Li4Ag2PbBi (space group R3m), (11-20) surface, 11.8 Å film by PBE+D3(BJ) → work function 4.0 eV
AgNaO (space group I4/mmm), $\mathrm{Ag_{Na}}^{0}$, 36-atom supercell, referenced to the pure elements by PET-OMat-S+D3(BJ) (machine-learned potential) → formation energy 2.4 eV
CeO$_2$S$_2$Zr (space group R3m), $\mathrm{V_{Ce}}^{0}$, 24 atoms per supercell by PBE+D3(BJ) → mean outward shift of the defect site's first shell of neighbours 0.136 Å, largest shift of a host atom 2.126 Å
AuPt (space group R$\bar{3}$m), $\mathrm{Au_{Pt}}^{0}$, 32 atoms per supercell by r²SCAN → density of states within about 0.4 eV of the Fermi level 0.581 states/eV per atom
Ge2SiC (space group Pmm2), P substituting for C, 6.25% P by r²SCAN (remark: doubtful: the cells may differ in a second way, such as a distortion that only some of them made, so their differences needn't come from the stated change) → lattice constant a 3.519 Å, lattice constant b 3.609 Å, lattice constant c 5.122 Å, mean distance from the doped site to its 4 nearest neighbours 2.385 Å, change in volume per atom 2.178 %
orthorhombic PdSe$_2$, $\mathrm{Pd_{Se}}^{0}$, 24-atom simulation cell, Pd-rich chemical potentials by PET-OMat-S (machine-learned potential) (remark: doubtful: it includes the strain energy of another functional's geometry) → formation energy 0.4 eV
ordered Cs$_{0.5}$Rb$_{0.5}$Cl (space group P4/mmm) by PET-OMat-S (machine-learned potential) → bulk modulus 13 GPa
ordered Si$_{0.5}$Ge$_{0.5}$ (space group Pm), $\mathrm{Bi_{Si}}$ (site 3 of 6), 1 of 12 replaced by optB86b-vdW (remark: doubtful: it includes the strain energy of another functional's geometry) → substitution energy 1.5 eV
C$_4$HfNb$_2$Ta (space group Cmmm), $\mathrm{O_{C}}$ (next to 2 Hf, 2 Nb and 2 Ta), doped with 6.25% oxygen by r²SCAN → lattice constant a 6.390 Å, lattice constant b 9.048 Å, lattice constant c 3.190 Å, mean distance from the doped site to its 6 nearest neighbours 2.372 Å, change in volume per atom 0.414 %
Au$_2$In$_2$SbSn (space group Amm2) by MACE-MPA-0 (machine-learned potential) → volume 26 Å³/atom
Ga$_2$NbSb$_2$Sc (space group Pm) by r²SCAN → density of states within about 0.4 eV of the Fermi level 0.359 states/eV per atom
Mo$_3$S$_3$Te$_5$V (space group Pm) by r2SCAN+D3(BJ) → density 6.626 g/cm³, mean distance to the nearest neighbour 2.535 Å, lattice constant a 6.022 Å, lattice constant b 3.316 Å, lattice constant c 13.51 Å, β of the conventional cell 94.61 °
BaBrI, $\mathrm{V_{I}}^{0}$ in a sheet, 36-atom supercell, referenced to the pure elements by SevenNet-l3i5 (machine-learned potential) → formation energy 1.8 eV
Al$_2$AuCu (space group P2$_1$/m), (100) surface, thickness t = 6.2 Å by RPBE → theoretical band gap 0.0 eV
MoNb$_2$S$_8$W (space group P$\bar{6}$m2) by LDA (remark: doubtful) → density of states within about 0.4 eV of the Fermi level 0.361 states/eV per atom
ordered Ga$_{0.5}$Al$_{0.5}$N (space group R3m), $\mathrm{Zn_{Ga}}$, 1 of 7 replaced by PBE (remark: doubtful: the moment doesn't fit the electron count, so bands are partly filled on this k-mesh) → net spin moment of the cell 0.561 μB, largest spin moment on one atom 0.073 μB